Simulation summary

Crystal & Symmetry & Case & Method & Remark & Result \\
\hline
CuGaTeSe & I212121 & - & r2SCAN & - & bulk modulus 61 GPa \\
B2AsP & I-42d & (100) surface & r2SCAN & - & IP 5.26 eV \\
KNbS5 & P21/c & - & a learned potential, harmonic, on a structure that the potential relaxed and DFT didn't & - & frequency of the softest zone-centre optic mode with a machine-learning interatomic potential (negative when imaginary) 27 cm⁻¹; maximum phonon frequency at Γ from a machine-learned interatomic potential (no NAC) 530 cm⁻¹; MLIP-predicted frequency of the softest cell-doubling mode (negative for an unstable mode) 19 cm⁻¹; frequency of the most unstable phonon mode with a machine-learned interatomic potential (negative, or 0 if all modes are stable) 0 cm⁻¹; maximum phonon frequency (machine-learning potential) 531 cm⁻¹; average vibrational frequency calculated with a machine-learned force field 229 cm⁻¹ \\
Pd3Te8 & R-3 & - & r2SCAN+rVV10 & - & enthalpy of formation -0.25 eV per atom \\
Ba3In2O5F2 & I4/mmm & - & r2SCAN with the gap of HSE06, with independent particles & - & optical constant k of the film at 532 nm 0.00; 532 nm refractive index (RI) of the film 1.90 \\
Sr2Co2Ge2N & C2/m & - & r2SCAN+DMFT at 600 K with no U on the anions and a fixed double counting & - & T_vis of a 10 nm metal film from DMFT 39 %; band gap in the paramagnetic state (DMFT optics) 0.0 eV; ratio of DMFT to DFT optical spectral weight up to 0.5 eV 95 %; absorption coefficient at a wavelength of 5000 nm from dynamical mean-field theory 26.9 per μm; reflectance at a wavelength of 5000 nm from dynamical mean-field theory 86 %; DMFT solar absorptance of a flat surface 48.1 % \\
Ba2LaTaO6 & C2/m & - & MPB, on r2SCAN with the gap of HSE06 & - & min. wavelength for anomalous dispersion (negative β2) in a waveguide 597 nm \\
Ta3AlC2 MAX phase(10-10) surface & - & - & r2SCAN+rVV10 & - & surface formation energy 2.60 J/m2 \\
Sc2Ru12P7 & P-6 & - & r2SCAN & - & enthalpy of formation -0.78 eV per atom \\
CuInSiTe4 & I-4 & - & r2SCAN+rVV10 & - & enthalpy of formation -0.22 eV per atom \\
La6MoO12 & R-3 & - & r2SCAN+rVV10 & - & volumetric mass density 6.19 g cm⁻³; E_compound − E_competing phases 11 meV/atom; cohesive energy (E_coh) 6.93 eV per atom \\
Y5Ge3C(10-11) surface & P63/mcm & - & r2SCAN & perhaps lowered by a distortion & surface formation energy 1.12 J/m2 \\
GaZr3N4 & Pm-3m & - & r2SCAN & - & bulk modulus 235 GPa \\
Hg2CdZnS4 & I-42m & - & r2SCAN & - & ion-clamped dielectric constant (r²SCAN) 7.24 \\
zinc titanium nitride & Pna21 & - & harmonic phonons in HSE06 (as a correction to r2SCAN's) & - & HSE06 mean phonon frequency ⟨ω⟩ 393.5 cm⁻¹; vibrational zero-point energy (ZPE) with the HSE06 hybrid functional 73.2 meV/atom; phonon ω_min over cell-doubling q (HSE06, < 0 if imaginary) 89 cm⁻¹; HSE06 phonon cutoff frequency ω_max 833 cm⁻¹ \\
Pr2Cu2Sn3 & Cmcm & - & r2SCAN & - & line resistivity at 8 nm linewidth and 300 K (square cross-section, r2SCAN) 63.8 μΩ cm \\